First-principles data

GGA-PBEsol predicts that Sn2AgNi2Pd in Cmmm, no. 65 (+0.8% (100) biaxial strain) has a lowest zone-center optical phonon frequency (negative if imaginary) of 28.83 1/cm.

MGGAC predicts that PbTlTeCl in R3m, no. 160 (remark: doubtful) has an average electron effective mass of 0.47 m_0.

GGA-PBEsol gives CoRuLaB2 in I-4m2, no. 119 an average DOS within approximately ±0.2 eV of the Fermi level of 0.332 states/eV per atom, an arithmetic mean of the Voigt and Reuss shear moduli of 69.56 GPa, a VRH-averaged elastic modulus E of 177.6 GPa, a single-crystal elastic constant C11 of 283.8 GPa, a single-crystal elastic constant C12 of 101.7 GPa and a single-crystal elastic constant C13 of 70.26 GPa.

r²SCAN gives Zn3Pt2Ba in P6/mmm, no. 191 an average DOS within approximately ±0.2 eV of the Fermi level of 0.364 states/eV per atom, a direction-averaged Drude plasma frequency of 5.449 eV, an ab-plane unscreened plasma frequency of 4.260 eV, a Drude plasma energy ħω_p along the c axis of 7.266 eV, a product of resistivity and electron mean free path, averaged over directions of 13.89 10⁻¹⁶ Ω m² and a ρλ perpendicular to the c-axis of 21.48 10⁻¹⁶ Ω m².

HSE12s predicts that ScGa5InSb7 in R3m, no. 160 has an atomic volume of 30.7 Å^3/atom.

r²SCAN gives Hf3NbCN3 in Amm2 an atomic volume of 11.6 Å^3/atom.

GGA-PBEsol gives AuBaO2 in P6_3/mmc, no. 194 a single-crystal elastic constant C33 of 97.52 GPa, a single-crystal elastic constant C44 of 6.47 GPa, a Hill-averaged Poisson ratio of 0.402, a longitudinal sound velocity vl (polycrystalline) of 3.141 km/s, a speed of sound (shear waves, polycrystal) of 1.272 km/s and a Debye temperature derived from elastic moduli of 151.7 K.

MACE-MPA-0 (machine-learned potential) gives Li2GeSe3 in Cc, no. 9 a compression modulus of 25 GPa.